With r²SCAN+rVV10, we obtain for a free-standing brookite TiO₂ nanosheet with (100) faces and 6 cation layers (indexed on a 9.2 × 5.4 × 5.1 Å cell, with 3 H2O taken up on each face per 28 Å² cell) (remark: not checked against measurements) an average bond length d_avg of surface O coordinated to 2 metal atoms of 1.89 Å, an average Bader charge of 2-fold coordinated surface O of -1.16 e, an average bond length d_avg of surface O coordinated to 3 metal atoms of 1.93 Å, an average Bader charge of 3-fold coordinated surface O of -1.16 e, a mean Bader charge of surface H₂O species with no bonded cation neighbors of 0.02 e and a mean H₂O–cation bond distance for surface H₂O with 1 cation neighbour of 2.14 Å.

Calculations on an In atom (bonded to 5 O at 2.03 to 2.31 Å) in a-In–Ga–Zn–O with cation ratio In:Ga:Zn = 2:1:1 (defect-free, quenched sample 1) with r2SCAN (remark: such values missed their lab check, which had only other elements; a learned potential made the glass) yield a ¹¹⁵In quadrupolar coupling constant C_Q of -118 MHz and an asymmetry ηQ of the quadrupole coupling tensor of 0.66.

With transition-state theory on rev-vdW-DF2//r²SCAN+rVV10, we obtain for (dimethylamino)trimethylsilane adsorbed on H-terminated Si₀.₅Ge₀.₅(100)-(2×1) (one H per dimer atom) (1.22 nm² cell) (remark: not checked against measurements; one random arrangement of the alloy) a log10 of the rate constant for non-dissociative desorption in s⁻¹ at 150 °C of 12.6.

With r2SCAN, we obtain for P at the Ir(111)/TiN(111) coincidence interface with Ti-terminated TiN (substituting on the most compressed Ir site, one solute atom per 1.02 nm², matched at 16:13 surface cells, rotated by 13.9°, TiN strained by 0.8% and 0.8%) (remark: not checked against measurements; an idealized interface, with no sites tried inside the TiN) an E_seg relative to a substitutional site in bulk Ir (negative if bound) of -0.34 eV.

With LAK on r²SCAN geometries, we obtain for a Ga atom (bonded to 4 O; 3.39 Å from the defect) at an O vacancy holding two H (charge 0; as two H on metals; the missing O was bonded to 3 Ga; nearest metals Ga at 1.6 Å, Ga at 2.0 Å, Ga at 2.1 Å, Ga at 3.5 Å and Ga at 3.5 Å) in amorphous gallium zinc oxide with an atomic Ga:Zn ratio of 5:1 (remark: such values missed their lab check; a learned potential made the glass) a nuclear quadrupole coupling constant C_Q of ⁷¹Ga of 22.9 MHz.

Calculations on CHCO* → CHC* + O* on Pt(111) with rev-vdW-DF2 yield a TS C···O distance (bond cleavage) of 2.05 Å, a rigid-slab imaginary frequency at the first-order saddle point, given as a positive number of 379 cm⁻¹, a net QTAIM charge on the adsorbate in the transition state of -0.74 e and a ΔZPE‡ (forward) of -0.08 eV.

Calculations on a free pair of neutral tellurium and barium atoms (lowest electronic state found, positive if the Ba end is positive) with scalar-relativistic r²SCAN yield a dipole at 0.8 Å internuclear separation of -0.38 D, a dipole at 0.9 Å internuclear separation of 1.10 D, a dipole at 1 Å internuclear separation of 1.61 D, a dipole at 1.1 Å internuclear separation of 2.64 D, a dipole at 1.2 Å internuclear separation of 3.31 D and a dipole at 1.3 Å internuclear separation of 3.38 D.

Calculations on an In atom (neighbours O at 2.14, 2.15, 2.22 and 2.27 Å; H at 1.77 Å; nearest metal Ga at 2.98 Å; 1.77 Å from the defect) at an O vacancy holding one H (charge +1; as H on metal; the missing O was bonded to 2 In and 1 Zn; nearest metals In at 1.9 Å, Zn at 2.3 Å, In at 2.6 Å, Ga at 2.9 Å and Ga at 3.3 Å) in a-In–Ga–Zn–O with cation ratio In:Ga:Zn = 3:2:1 with LAK on r²SCAN geometries (remark: such values missed their lab check, which had only other elements; a learned potential made the glass; includes a lasting rearrangement of the glass) yield a ¹¹⁵In quadrupolar coupling constant C_Q of -281 MHz and an asymmetry ηQ of the quadrupole coupling tensor of 0.27.

With RPBE, we obtain for potassium impurity at the CSL Σ9 (221)[11̄0] symmetric tilt boundary in fcc gold (one solute atom per 0.77 nm²) (remark: the same calculation in r2SCAN missed its lab check) an E_seg,min (from a bulk Au substitutional site, negative if bound) of -0.98 eV.

With LAK on r²SCAN geometries, we obtain for an O atom (bonded to 2 In and 1 Ga; 3.84 Å from the defect) at an O vacancy holding one H (charge +1; as H on metal; the missing O was bonded to 2 In and 2 Zn; nearest metals In at 1.9 Å, In at 2.4 Å, Zn at 2.8 Å, Zn at 2.8 Å and Zn at 3.0 Å) in amorphous InGaZnO₄ quenched at 270 K/ps (remark: such values missed their lab check; a learned potential made the glass) a ¹⁷O quadrupole coupling constant (C_Q) of 4.01 MHz.

Calculations on Y-doped, O-deficient tetragonal ZrO₂ (P42/nmc) with Y on 6.25% of cation sites and compensating vacancies on 1.56% of O sites (clamped to the polar phase's (001) plane at 0% biaxial strain, in its own lowest orientation, one quasi-random Zr30Y2O63 cell) with r²SCAN+rVV10 yield a volume per cation site of 34.13 Å3 and a mean in-plane stress (tensile positive) of 2.1 GPa.

With optB88-vdW//rev-vdW-DF2, we obtain for the reaction Al(CH3)Cl* → AlCl* + CH3* on Ni(111) (remark: the same calculation in rev-vdW-DF2 missed its lab check) an activation energy from the adsorbed reactant of 0.40 eV.

With transition-state theory on optB88-vdW//r²SCAN+rVV10, we obtain for the reaction [C2H3O2]* + Ru(acac)2(CO)2 → [C2H3O2]Ru(acac)2(CO)* + CO (Ru(acac)2(CO)2 = bis(acetylacetonato)dicarbonylruthenium) at a full inhibitor layer of acetic acid (bound by AcOH + OH* → C2H3O2* + H2O; 3.4 per nm²) on amorphous SiO₂ with 4.1 OH/nm² (1.45 nm² cell, gas at 10 Pa) (remark: not checked against measurements; an unconfirmed saddle; crowded by its periodic images; one patch of a glass that a learned potential made; the separated products may be too high; the slab has a lower form; with estimated vibrations) a log10 of the net rate per site in s⁻¹ at 150 °C, ignoring competing reactions of -17.2, a log10 of the net rate per site in s⁻¹ at 250 °C, ignoring competing reactions of -14.0 and a log10 of the net rate per site in s⁻¹ at 350 °C, ignoring competing reactions of -12.4.

With r2SCAN, we obtain for interstitial O in amorphous In-Ga-Zn oxide (In:Ga:Zn = 5:1:3) (at a site where it rests at charge 0 as a peroxide ion, with O bonded to Zn at 1.97 Å, In at 2.35 Å, and O bonded to In at 2.11 Å, In at 2.16 Å, Fermi level at the conduction band minimum, against ½O2) (remark: a learned potential made the glass; not checked against measurements, and a related check on crystals missed; one site in one model) an E_f (q = 0) of 1.05 eV and an E_f (q = -2) of 0.04 eV.

With rev-vdW-DF2, we obtain for the reaction CH3CHCH3* → CH3CCH3* + H* on W(110) (remark: this method missed its lab check) an activation energy from the adsorbed reactant of 0.39 eV.

Calculations on a 2-atom W cluster on fluorinated α-Al2O3(0001), with 15.3 bridging F per nm² (lowest form found, unreacted with the surface) with PBEsol (remark: the same calculation in r2SCAN+rVV10 missed its lab check; the flat form isn't level) yield an energy gain per atom on clustering of isolated adatoms (positive if clustering is favorable) of 2.69 eV, a reaction energy for cluster(N) → cluster(N−1) + isolated adatom, all adsorbed of 5.39 eV, an excess energy per atom relative to the bulk metal of 6.44 eV and a binding energy per atom relative to free atoms (positive = bound) of 2.71 eV.